Computed values

DFT (PBEsol) run on Mo3S4Se2, neutral S vacancy (site 2 of 4) in a sheet, 27-atom cell finished: ionization potential = 5.65 eV